First-principles data

Crystal	Case	Method	Remark	Total net spin on lanthanum atoms [electrons]	Total net spin on oxygen atoms [electrons]	Total net spin on zinc atoms [electrons]
hexagonal La2O3	substitutional Zn impurity at the La site, charge q = +1, electron spin 1, symmetry ≈ Cs	DD-PBE0 on HSE06 geometries	a lower, rearranged state exists	-0.02	2.02	-0.01